| formula | space group | method | result |
|---|---|---|---|
| Br4Cs2Ge | I4/mmm, No. 139 | DFT-r2SCAN | mass density 3.98 g/cm3; energy relative to competing phases 8 meV per atom; cohesive energy Ec 2.97 eV atom⁻¹ |
| Ba2S4Si | P21/m, No. 11 | DFT-HSE06 | calculated band gap 4.14 eV |